Calculated properties

formula; space group; system; functional; result
NiCr2O4; I41/amd, no. 141; In_{Ni} center, 1-in-4 replacement; DFT (r2SCAN); "N(E) within ~0.4 eV of EF 0.192 states/eV per atom; spin polarization near the Fermi level -99.38 %; total spin magnetic moment of the cell 29 μB; maximum spin magnetic moment on a single atom 2.604 μB"
BaNi3Ga2; P-1; Sr substituting for Ba, 1 in 4; MS-PBEl; N(E) within ~0.4 eV of EF 0.658 states/eV per atom
Sn5Ge9; Imm2; Al substituting for Sn (site 3 of 5), 1 in 10; DFT (PBEsol); N(E) within ~0.4 eV of EF 0.158 states/eV per atom
CuSnBiTe3; P21/m, no. 11; -; hybrid DFT (HSE06); N(E) within ~0.4 eV of EF 0.158 states/eV per atom
Ca3Sc3ZnS8; R-3m, no. 166; P_{S} center (6-fold site), 1-in-16 replacement; DFT (PBEsol); N(E) within ~0.4 eV of EF 0.154 states/eV per atom
TaNb2WP4; Pmm2, no. 25; Va_{P}⁰ center (next to 2 Nb and 4 W), 32-site supercell; DFT (PBEsol); N(E) within ~0.4 eV of EF 0.396 states/eV per atom
V3Mo3Si2; R32; Al substituting for Si, 1 in 8; DFT (PBEsol); N(E) within ~0.4 eV of EF 0.559 states/eV per atom
Y3CuAl3; P-1, no. 2; Ga_{Al} center (next to 2 Al), 1-in-12 replacement; N12; N(E) within ~0.4 eV of EF 0.853 states/eV per atom
Mg4Pt2PdAu; R-3m, no. 166; Ga_{Pt} center, 1-in-8 replacement; r²SCAN+SOC; N(E) within ~0.4 eV of EF 0.320 states/eV per atom
ScRh3Si7; R-3c; Pb substituting for Si (9-fold site), 1 in 28; hybrid DFT (HSE06); N(E) within ~0.4 eV of EF 0.134 states/eV per atom
TaV2W2Si10; I4/mmm; Ge substituting for Si (next to 5 Si, 4 V and 1 W), 5% Ge; hybrid DFT (HSE06); N(E) within ~0.4 eV of EF 0.225 states/eV per atom
Ca3TaNb3N8; R-3m, no. 166; -; DFT (r2SCAN); N(E) within ~0.4 eV of EF 0.245 states/eV per atom
Ba3MgO; Pm-3m, no. 221; Li_{Mg} center, 1-in-8 replacement; vdW-DF3-opt1; N(E) within ~0.4 eV of EF 0.951 states/eV per atom
Sc2SbSe; Pnma, no. 62; -; hybrid DFT (HSE06); N(E) within ~0.4 eV of EF 0.384 states/eV per atom
Ga3S4; I41/amd, no. 141; Va_{Ga}⁰ center (4-fold site), 28-site supercell; DFT (r2SCAN); N(E) within ~0.4 eV of EF 0.129 states/eV per atom
WMoIrAg; Pmm2; neutral Mo-on-W antisite (next to 6 Ag, 2 Ir and 4 W), 32-atom cell; hybrid DFT (HSE06); N(E) within ~0.4 eV of EF 0.586 states/eV per atom